Q: What does DFT-PBE give for O6 Pb2 Sn1 Ti1 (space group Pmm2) (ε_biax = -0.75% in the (100) plane)?
A: The longest distance from Sn to its first shell of neighbours is 2.216 Å and the strain normal to the (100) plane is 0.577 %.